{"compound": "Ag2BeGeS4", "space_group": "I-4, tetragonal", "system": "Se at the S position, dopant: Se, 3.12%", "method": "HSE06", "lattice parameter a [Å]": 5.683, "length of lattice vector c [Å]": 9.896, "⟨dNN⟩ (dopant site, 4-fold coordination) [Å]": 2.472, "relative change in mean atomic volume [%]": 0.480}